Simulation summary

compound	case	theory	remark	¹⁷O quadrupolar coupling constant C_Q [MHz]
amorphous InGaZnO4	O atom (bonded to 2 In, 1 Ga and 1 Zn; 3.28 Å from the defect) at an O vacancy holding one H (charge -1; as H on metal; the missing O was bonded to 2 In and 1 Ga; nearest metals In at 1.9 Å, In at 2.5 Å, Ga at 3.1 Å, Ga at 3.7 Å and Ga at 3.8 Å)	HSE06 on r2SCAN geometries	such values missed their lab check; a learned potential made the glass; it may ionize in a larger cell; metals trap two of the electrons, and in HSE06 such forms are almost never as stable as charge +1; the sign means little, as η is near 1	-3.01